Computed values

crystal; case; functional; remark; total electron-impact ionization cross section at 200 eV [Å²]; total electron-impact ionization cross section at 500 eV [Å²]; total electron-impact ionization cross section at 1000 eV [Å²]
gaseous BOCl; name: chlorooxoboron; binary-encounter-Bethe (BEB) theory on G0W0 levels//ωB97X-D3(BJ); not checked against measurements; 4.83; 2.90; 1.77
gaseous Al2Cl6; name: aluminium trichloride dimer; binary-encounter-Bethe (BEB) theory on G0W0 levels//ωB97X-D3(BJ); not checked against measurements; 17.4; 9.89; 5.91
gaseous ZrFCl3; name: trichlorofluorozirconium; binary-encounter-Bethe (BEB) theory on G0W0 levels//ωB97X-D3(BJ); not checked against measurements; 11.5; 6.79; 4.12
gaseous ZnFCl; name: chlorofluorozinc; binary-encounter-Bethe (BEB) theory on G0W0 levels//ωB97X-D3(BJ); not checked against measurements; 6.30; 4.18; 2.71
gaseous CH3CF2CH3; name: 2,2-difluoropropane; binary-encounter-Bethe (BEB) theory on G0W0 levels//ωB97X-D3(BJ); not checked against measurements; 8.35; 5.21; 3.24